| crystal | symmetry | system | functional | remark | result |
|---|---|---|---|---|---|
| Co8WTiTa2 | #115 | - | r2SCAN meta-GGA | doubtful: two programs disagree under PBEsol | reflectance at 589 nm 59.03 %; optical constant k at λ = 589 nm 3.701; optical constant k at λ = 193 nm 2.344 |
| IrCa2O4 | #139 | - | LAK | - | reflectance at 589 nm 10.85 %; refractive index at 589 nm 1.953; optical constant k at λ = 589 nm 0.206; refractive index at 193 nm 2.763; optical constant k at λ = 193 nm 1.071 |
| ZrNbCN | Pmma | +1% biaxial strain in the (001) plane | LAK | - | reflectance at 589 nm 39.37 %; refractive index at 589 nm 2.295; optical constant k at λ = 589 nm 2.070; refractive index at 193 nm 2.178; optical constant k at λ = 193 nm 2.289 |
| ordered Sn0.5Ge0.5Se2 | #12 | on the lattice of SnPtSe4 | rev-vdW-DF2 | - | reflectance at 589 nm 37.12 %; refractive index at 589 nm 3.365; optical constant k at λ = 589 nm 1.534; refractive index at 193 nm 0.914; optical constant k at λ = 193 nm 2.304 |
| Cu2Hg2S3Te | #8 | - | GGA-PBEsol | - | reflectance at 589 nm 15.69 %; refractive index at 589 nm 2.113; optical constant k at λ = 589 nm 0.579; refractive index at 193 nm 1.963; optical constant k at λ = 193 nm 1.658 |
| Nb3CuFe2 | P4/mmm | - | GGA-PBEsol | doubtful: it relaxed to a cell whose proportions differ from the given one's by over 8% | reflectance at 589 nm 56.47 %; refractive index at 589 nm 3.485; optical constant k at λ = 589 nm 3.451; refractive index at 193 nm 1.046; optical constant k at λ = 193 nm 2.432 |
| InHg2AgS4 | #8 | - | r2SCAN0 | - | reflectance at 589 nm 22.90 %; refractive index at 589 nm 2.770; optical constant k at λ = 589 nm 0.399; refractive index at 193 nm 2.207; optical constant k at λ = 193 nm 1.202 |
| CuThPO | #129 | - | BEEF-vdW | - | reflectance at 589 nm 44.93 %; refractive index at 589 nm 4.511; optical constant k at λ = 589 nm 1.548; refractive index at 193 nm 2.033; optical constant k at λ = 193 nm 2.114 |
| Mo4Cr3AlNb8 | #221 | - | r2SCAN meta-GGA | - | reflectance at 589 nm 58.05 %; refractive index at 589 nm 3.871; optical constant k at λ = 589 nm 3.631; refractive index at 193 nm 0.973; optical constant k at λ = 193 nm 2.925 |
| BiRu2O6 | #162 | - | GGA-PBEsol | - | reflectance at 589 nm 20.02 %; refractive index at 589 nm 2.464; optical constant k at λ = 589 nm 0.569; refractive index at 193 nm 1.858; optical constant k at λ = 193 nm 1.640 |
| Ga2Ca3O6 | #139 | - | evGW0@r2SCAN | - | reflectance at 589 nm 8.801 %; refractive index at 589 nm 1.844; optical constant k at λ = 589 nm 0.000; refractive index at 193 nm 2.131; optical constant k at λ = 193 nm 0.177 |
| Al3NiY3Ge2 | #189 | - | r2SCAN meta-GGA | - | reflectance at 589 nm 45.88 %; refractive index at 589 nm 3.701; optical constant k at λ = 589 nm 2.292; refractive index at 193 nm 1.207; optical constant k at λ = 193 nm 2.220 |
| Sc2Ca3O7 | #139 | - | GGA-PBEsol | - | reflectance at 589 nm 1.628 %; refractive index at 589 nm 1.169; optical constant k at λ = 589 nm 0.221; refractive index at 193 nm 2.229; optical constant k at λ = 193 nm 1.278 |
| CoMn5 | #189 | +4.5% shear strain between [0001] and [11-20] | GGA-PBEsol | - | reflectance at 589 nm 72.91 %; refractive index at 589 nm 4.830 |
| GaV4Ge | #123 | - | GGA-PBEsol | - | reflectance at 589 nm 51.85 %; refractive index at 589 nm 3.990; refractive index at 193 nm 1.659; optical constant k at λ = 193 nm 2.411 |
| IrV5 | #65 | at 2 GPa | r2SCAN meta-GGA | - | reflectance at 589 nm 62.20 %; refractive index at 589 nm 3.450; optical constant k at λ = 589 nm 4.087; refractive index at 193 nm 1.036; optical constant k at λ = 193 nm 2.580 |